DFT results

Task: estimate the r²SCAN result for monolayer AlInS₃ in the α-In₂Se₃ structure with atomic sequence S–Al–S–In–S from bottom to top (relaxation started from the polar configuration with the tetrahedral metal site below the octahedral one) (remark: not checked against measurements; another form is lower than the polar one).
Answer: lattice const. 3.754 Å, thickness between the outermost atomic planes 6.02 Å, height of the central anion above the average metal height 0.237 Å, OOP 2D polarization (positive when pointing up) -17.36 pC/m and change in electrostatic potential from the vacuum below to the vacuum above -1.960 V